Simulation summary

r²SCAN+U predicts that ZnCoO5P in P-1, No. 2 has a volume of 11 A^3/atom.